ordered LiBeAs0.5P0.5 [P4/nmm], temperature: 300 by Boltzmann equation in PET-MAD, on a structure that the potential relaxed and DFT didn't -> coherence fraction κC/κL at 300 K (MLIP, BTE) 4 %, relative contribution of four-phonon processes to the scattering of heat-carrying modes at 300 K, from the Boltzmann transport equation with a machine-learned potential 10 %, mean free path above which phonons carry half of the heat at 300 K (Boltzmann transport, machine-learned potential) 13.9 nm
orthorhombic antiperovskite Sr3SiO, temperature: 300 by Boltzmann equation in PET-MAD, on a structure that the potential relaxed and DFT didn't -> coherence fraction κC/κL at 300 K (MLIP, BTE) 12 %, relative contribution of four-phonon processes to the scattering of heat-carrying modes at 300 K, from the Boltzmann transport equation with a machine-learned potential 11 %, mean free path above which phonons carry half of the heat at 300 K (Boltzmann transport, machine-learned potential) 9.4 nm
BaCo2O4 [P2_1/m], temperature: 300 by Boltzmann equation in PET-OMat, on a structure that the potential relaxed and DFT didn't -> coherence fraction κC/κL at 300 K (MLIP, BTE) 3 %, relative contribution of four-phonon processes to the scattering of heat-carrying modes at 300 K, from the Boltzmann transport equation with a machine-learned potential 3 %, mean free path above which phonons carry half of the heat at 300 K (Boltzmann transport, machine-learned potential) 19.0 nm
ordered CsK0.5Li1.5Sb [R3m], temperature: 300 by Boltzmann equation in PET-MAD, on a structure that the potential relaxed and DFT didn't -> coherence fraction κC/κL at 300 K (MLIP, BTE) 23 %, relative contribution of four-phonon processes to the scattering of heat-carrying modes at 300 K, from the Boltzmann transport equation with a machine-learned potential 14 %, mean free path above which phonons carry half of the heat at 300 K (Boltzmann transport, machine-learned potential) 1.9 nm
Cu2CoAlO4 [P-3m1], temperature: 300, grain: 20 by Boltzmann equation in PET-MAD, on a structure that the potential relaxed and DFT didn't -> coherence fraction κC/κL at 300 K (MLIP, BTE) 0.0 %, relative contribution of four-phonon processes to the scattering of heat-carrying modes at 300 K, from the Boltzmann transport equation with a machine-learned potential 6 %, mean free path above which phonons carry half of the heat at 300 K (Boltzmann transport, machine-learned potential) 124.7 nm, κl,avg (grain size 20 nm, 300 K, MLIP-BTE) 15.51 W m⁻¹ K⁻¹
delafossite AgCoO2 [R-3m], temperature: 300 by Boltzmann equation in PET-MAD, on a structure that the potential relaxed and DFT didn't -> coherence fraction κC/κL at 300 K (MLIP, BTE) 0.0 %, relative contribution of four-phonon processes to the scattering of heat-carrying modes at 300 K, from the Boltzmann transport equation with a machine-learned potential 9 %, mean free path above which phonons carry half of the heat at 300 K (Boltzmann transport, machine-learned potential) 83.2 nm
CaZn2P2 [P-3m1], temperature: 300, grain: 50 by Boltzmann equation in PET-MAD, on a structure that the potential relaxed and DFT didn't -> coherence fraction κC/κL at 300 K (MLIP, BTE) 2 %, relative contribution of four-phonon processes to the scattering of heat-carrying modes at 300 K, from the Boltzmann transport equation with a machine-learned potential 9 %, mean free path above which phonons carry half of the heat at 300 K (Boltzmann transport, machine-learned potential) 39.7 nm, κl,avg (grain size 50 nm, 300 K, MLIP-BTE) 3.47 W m⁻¹ K⁻¹
LiCu2VS4 [P-42m], temperature: 300 by Boltzmann equation in PET-MAD, on a structure that the potential relaxed and DFT didn't -> coherence fraction κC/κL at 300 K (MLIP, BTE) 1 %, relative contribution of four-phonon processes to the scattering of heat-carrying modes at 300 K, from the Boltzmann transport equation with a machine-learned potential 17 %, mean free path above which phonons carry half of the heat at 300 K (Boltzmann transport, machine-learned potential) 83.9 nm
BaMgZnS3 [Cmcm], temperature: 300 by Boltzmann equation in PET-MAD, on a structure that the potential relaxed and DFT didn't -> coherence fraction κC/κL at 300 K (MLIP, BTE) 10 %, relative contribution of four-phonon processes to the scattering of heat-carrying modes at 300 K, from the Boltzmann transport equation with a machine-learned potential 8 %, mean free path above which phonons carry half of the heat at 300 K (Boltzmann transport, machine-learned potential) 8.6 nm
NaCaAs [F-43m], temperature: 300 by Boltzmann equation in PET-MAD, on a structure that the potential relaxed and DFT didn't -> coherence fraction κC/κL at 300 K (MLIP, BTE) 2 %, relative contribution of four-phonon processes to the scattering of heat-carrying modes at 300 K, from the Boltzmann transport equation with a machine-learned potential 10 %, mean free path above which phonons carry half of the heat at 300 K (Boltzmann transport, machine-learned potential) 16.9 nm
CsInSnTe4 [Ama2], temperature: 300 by Boltzmann equation in PET-MAD, on a structure that the potential relaxed and DFT didn't -> coherence fraction κC/κL at 300 K (MLIP, BTE) 13 %, relative contribution of four-phonon processes to the scattering of heat-carrying modes at 300 K, from the Boltzmann transport equation with a machine-learned potential 19 %, mean free path above which phonons carry half of the heat at 300 K (Boltzmann transport, machine-learned potential) 8.8 nm
spinel MgRh2O4 [Fd-3m], temperature: 300 by Boltzmann equation in PET-MAD, on a structure that the potential relaxed and DFT didn't -> coherence fraction κC/κL at 300 K (MLIP, BTE) 1 %, relative contribution of four-phonon processes to the scattering of heat-carrying modes at 300 K, from the Boltzmann transport equation with a machine-learned potential 5 %, mean free path above which phonons carry half of the heat at 300 K (Boltzmann transport, machine-learned potential) 173.1 nm
Cu4TiTe4 [I-42m], temperature: 300 by Boltzmann equation in PET-MAD, on a structure that the potential relaxed and DFT didn't -> coherence fraction κC/κL at 300 K (MLIP, BTE) 2 %, relative contribution of four-phonon processes to the scattering of heat-carrying modes at 300 K, from the Boltzmann transport equation with a machine-learned potential 12 %, mean free path above which phonons carry half of the heat at 300 K (Boltzmann transport, machine-learned potential) 129.6 nm, a-axis lattice thermal conductivity at 300 K (BTE, machine-learned potential) 4.72 W m⁻¹ K⁻¹, lattice thermal conductivity κb at 300 K from BTE calculations with an ML potential 4.72 W m⁻¹ K⁻¹, c-axis κ_lat at 300 K from Boltzmann transport with a machine-learned force field 4.33 W m⁻¹ K⁻¹
HfAs2Se2 [P-3m1], temperature: 300 by Boltzmann equation in PET-MAD, on a structure that the potential relaxed and DFT didn't -> coherence fraction κC/κL at 300 K (MLIP, BTE) 1 %, relative contribution of four-phonon processes to the scattering of heat-carrying modes at 300 K, from the Boltzmann transport equation with a machine-learned potential 16 %, mean free path above which phonons carry half of the heat at 300 K (Boltzmann transport, machine-learned potential) 71.8 nm
Hg2ZnTe2Br2 [I2_12_12_1], temperature: 300 by Boltzmann equation in PET-MAD, on a structure that the potential relaxed and DFT didn't -> coherence fraction κC/κL at 300 K (MLIP, BTE) 25 %, relative contribution of four-phonon processes to the scattering of heat-carrying modes at 300 K, from the Boltzmann transport equation with a machine-learned potential 24 %, mean free path above which phonons carry half of the heat at 300 K (Boltzmann transport, machine-learned potential) 12.6 nm
Ba3GaN3 [P63/m], temperature: 300 by Boltzmann equation in PET-MAD, on a structure that the potential relaxed and DFT didn't -> coherence fraction κC/κL at 300 K (MLIP, BTE) 9 %, relative contribution of four-phonon processes to the scattering of heat-carrying modes at 300 K, from the Boltzmann transport equation with a machine-learned potential 10 %, mean free path above which phonons carry half of the heat at 300 K (Boltzmann transport, machine-learned potential) 22.1 nm
PtSnS [Pca2_1], temperature: 300 by Boltzmann equation in PET-MAD, on a structure that the potential relaxed and DFT didn't -> coherence fraction κC/κL at 300 K (MLIP, BTE) 0.0 %, relative contribution of four-phonon processes to the scattering of heat-carrying modes at 300 K, from the Boltzmann transport equation with a machine-learned potential 5 %, mean free path above which phonons carry half of the heat at 300 K (Boltzmann transport, machine-learned potential) 120.7 nm
sodium plumbate [C2/m], temperature: 300 by Boltzmann equation in PET-MAD, on a structure that the potential relaxed and DFT didn't -> coherence fraction κC/κL at 300 K (MLIP, BTE) 8 %, relative contribution of four-phonon processes to the scattering of heat-carrying modes at 300 K, from the Boltzmann transport equation with a machine-learned potential 7 %, mean free path above which phonons carry half of the heat at 300 K (Boltzmann transport, machine-learned potential) 25.6 nm
K2SrBeI6 [Cmc2_1], temperature: 300 by Boltzmann equation in PET-MAD, on a structure that the potential relaxed and DFT didn't -> coherence fraction κC/κL at 300 K (MLIP, BTE) 36 %, relative contribution of four-phonon processes to the scattering of heat-carrying modes at 300 K, from the Boltzmann transport equation with a machine-learned potential 11 %, mean free path above which phonons carry half of the heat at 300 K (Boltzmann transport, machine-learned potential) 8.4 nm
RbNa2TaO4 [P3_121], temperature: 300 by Boltzmann equation in PET-MAD, on a structure that the potential relaxed and DFT didn't -> coherence fraction κC/κL at 300 K (MLIP, BTE) 24 %, relative contribution of four-phonon processes to the scattering of heat-carrying modes at 300 K, from the Boltzmann transport equation with a machine-learned potential 12 %, mean free path above which phonons carry half of the heat at 300 K (Boltzmann transport, machine-learned potential) 12.2 nm
CsRbSiSe3 [C2/m], temperature: 300 by Boltzmann equation in PET-MAD, on a structure that the potential relaxed and DFT didn't -> coherence fraction κC/κL at 300 K (MLIP, BTE) 24 %, relative contribution of four-phonon processes to the scattering of heat-carrying modes at 300 K, from the Boltzmann transport equation with a machine-learned potential 17 %, mean free path above which phonons carry half of the heat at 300 K (Boltzmann transport, machine-learned potential) 7.6 nm
lutetium tantalate [C2/m], temperature: 300 by Boltzmann equation in PET-MAD, on a structure that the potential relaxed and DFT didn't -> coherence fraction κC/κL at 300 K (MLIP, BTE) 5 %, relative contribution of four-phonon processes to the scattering of heat-carrying modes at 300 K, from the Boltzmann transport equation with a machine-learned potential 8 %, mean free path above which phonons carry half of the heat at 300 K (Boltzmann transport, machine-learned potential) 26.6 nm
BaMg2Sb2 [P-3m1], temperature: 300, grain: 50 by Boltzmann equation in PET-MAD, on a structure that the potential relaxed and DFT didn't -> coherence fraction κC/κL at 300 K (MLIP, BTE) 1 %, relative contribution of four-phonon processes to the scattering of heat-carrying modes at 300 K, from the Boltzmann transport equation with a machine-learned potential 12 %, mean free path above which phonons carry half of the heat at 300 K (Boltzmann transport, machine-learned potential) 40.2 nm, κl,avg (grain size 50 nm, 300 K, MLIP-BTE) 3.13 W m⁻¹ K⁻¹
Zn3WN4 [Pmn21], temperature: 300 by Boltzmann equation in PET-MAD, on a structure that the potential relaxed and DFT didn't -> coherence fraction κC/κL at 300 K (MLIP, BTE) 0.0 %, relative contribution of four-phonon processes to the scattering of heat-carrying modes at 300 K, from the Boltzmann transport equation with a machine-learned potential 8 %, mean free path above which phonons carry half of the heat at 300 K (Boltzmann transport, machine-learned potential) 239.3 nm
RbLaF4 [P2_1/m], temperature: 300 by Boltzmann equation in PET-MAD, on a structure that the potential relaxed and DFT didn't -> coherence fraction κC/κL at 300 K (MLIP, BTE) 19 %, relative contribution of four-phonon processes to the scattering of heat-carrying modes at 300 K, from the Boltzmann transport equation with a machine-learned potential 9 %, mean free path above which phonons carry half of the heat at 300 K (Boltzmann transport, machine-learned potential) 6.5 nm
NbS2I2 [C2/m], temperature: 300 by Boltzmann equation in PET-MAD, on a structure that the potential relaxed and DFT didn't -> coherence fraction κC/κL at 300 K (MLIP, BTE) 3 %, relative contribution of four-phonon processes to the scattering of heat-carrying modes at 300 K, from the Boltzmann transport equation with a machine-learned potential 8 %, mean free path above which phonons carry half of the heat at 300 K (Boltzmann transport, machine-learned potential) 35.3 nm
LiLaGe2N4 [I-4], temperature: 300, grain: 20 by Boltzmann equation in PET-MAD, on a structure that the potential relaxed and DFT didn't -> coherence fraction κC/κL at 300 K (MLIP, BTE) 5 %, relative contribution of four-phonon processes to the scattering of heat-carrying modes at 300 K, from the Boltzmann transport equation with a machine-learned potential 6 %, mean free path above which phonons carry half of the heat at 300 K (Boltzmann transport, machine-learned potential) 26.1 nm, κl,avg (grain size 20 nm, 300 K, MLIP-BTE) 2.17 W m⁻¹ K⁻¹
zirconium diiodide [P6_3/mmc], temperature: 300 by Boltzmann equation in PET-MAD, on a structure that the potential relaxed and DFT didn't -> coherence fraction κC/κL at 300 K (MLIP, BTE) 0.0 %, relative contribution of four-phonon processes to the scattering of heat-carrying modes at 300 K, from the Boltzmann transport equation with a machine-learned potential 7 %, mean free path above which phonons carry half of the heat at 300 K (Boltzmann transport, machine-learned potential) 98.9 nm
osmium disulfide [Pnnm], temperature: 300 by Boltzmann equation in PET-MAD, on a structure that the potential relaxed and DFT didn't -> coherence fraction κC/κL at 300 K (MLIP, BTE) 0.0 %, relative contribution of four-phonon processes to the scattering of heat-carrying modes at 300 K, from the Boltzmann transport equation with a machine-learned potential 7 %, mean free path above which phonons carry half of the heat at 300 K (Boltzmann transport, machine-learned potential) 101.6 nm
CdWN2 [P6_3/mmc], temperature: 300 by Boltzmann equation in PET-MAD, on a structure that the potential relaxed and DFT didn't -> coherence fraction κC/κL at 300 K (MLIP, BTE) 1 %, relative contribution of four-phonon processes to the scattering of heat-carrying modes at 300 K, from the Boltzmann transport equation with a machine-learned potential 8 %, mean free path above which phonons carry half of the heat at 300 K (Boltzmann transport, machine-learned potential) 36.9 nm
Pb2Lu2O7 [Fd-3m], temperature: 300 by Boltzmann equation in PET-MAD, on a structure that the potential relaxed and DFT didn't -> coherence fraction κC/κL at 300 K (MLIP, BTE) 17 %, relative contribution of four-phonon processes to the scattering of heat-carrying modes at 300 K, from the Boltzmann transport equation with a machine-learned potential 5 %, mean free path above which phonons carry half of the heat at 300 K (Boltzmann transport, machine-learned potential) 27.8 nm
CsTaTeO6 [Imma], temperature: 300 by Boltzmann equation in PET-MAD, on a structure that the potential relaxed and DFT didn't -> coherence fraction κC/κL at 300 K (MLIP, BTE) 8 %, relative contribution of four-phonon processes to the scattering of heat-carrying modes at 300 K, from the Boltzmann transport equation with a machine-learned potential 11 %, mean free path above which phonons carry half of the heat at 300 K (Boltzmann transport, machine-learned potential) 15.8 nm